{"compound": "TaN(100) (cubic, clean, distorted)", "system": "surface Ta atom (bonded to 5 N, and to C of the adsorbate; 0.6 Å below the adsorbate-free surface's top heavy atom; one of 3 alike) beside intact adsorbed hexafluorobutadiene, surface coverage 0.65 nm⁻²", "method": "RPBE ΔSCF on r2SCAN+rVV10 geometries", "remark": "its lab check passed, but had no case like this; the thin slab distorts; the surface is metastable, as it has a lower form; the slab is probably too thin, so it may be 0.4 eV off; its calibration, in a metal, may not carry over; at best metastable, as a reacted form is lower", "BE(Ta 4f7/2) relative to the Fermi edge with single-line experimental calibration [eV]": 23.59}
{"compound": "amorphous HfO2 surface at a coverage of 6.7 OH per nm²", "system": "Ta atom (in C12H29N3Ta; bonded to 3 N, and to 2 O of the surface) of the adsorbed product of the step O-H* + Ta(NtBu)(NEt2)3 → O-Ta(NtBu)(NEt2)2* + HNEt2, surface coverage 0.84 nm⁻²", "method": "r2SCAN ΔSCF on r2SCAN+rVV10 geometries", "remark": "its lab check passed, but had no case like this; one small patch, and a learned potential made the glass; its calibration, in a metal, may not carry over; the product may have lower forms; less sure for a transition metal in a compound", "Ta 4f7/2 binding energy (referenced to the vacuum level of the adsorbate-free surface, calibrated to one measured line) [eV]": 28.57}
{"compound": "Ta(110) (clean surface)", "system": "surface Ta atom (bonded to H and 10 Ta, and to N of the adsorbate; 0.1 Å above the adsorbate-free surface's top heavy atom) beside reacted SiMe2(NMe2)2 (split into C4H12NSi (on Ta), C2H5N (on Ta) and H (on Ta)), surface coverage 0.81 nm⁻²", "method": "r2SCAN ΔSCF on r2SCAN+rVV10 geometries", "remark": "its lab check passed, but had no case like this; other products may be lower", "BE(Ta 4f7/2) relative to the Fermi edge with single-line experimental calibration [eV]": 22.23, "Ta 4f7/2 chemical shift referenced to the substrate's own Ta 4f7/2 line [eV]": 0.66, "initial-state contribution to the Ta 4f7/2 core-level shift relative to the substrate peak [eV]": 0.70, "screening component of the substrate-referenced tantalum 4f7/2 binding-energy shift [eV]": -0.04}
{"compound": "amorphous Ta2O5 with 4.7 OH per nm²", "system": "Ta atom (in C8H24N4Ta; bonded to 4 N, and to 2 O of the surface) of the adsorbed product of the step O-H* + Ta(NMe2)5 → O-Ta(NMe2)4* + HNMe2, coverage 0.79 per nm²", "method": "HSE06 ΔSCF on r2SCAN+rVV10 geometries", "remark": "its lab check passed, but had no case like this; one small patch, and a learned potential made the glass; the surface is metastable, as it has a lower form; its calibration, in a metal, may not carry over; the product may have lower forms; less sure for a transition metal in a compound", "Ta 4f7/2 binding energy (referenced to the vacuum level of the adsorbate-free surface, calibrated to one measured line) [eV]": 29.38}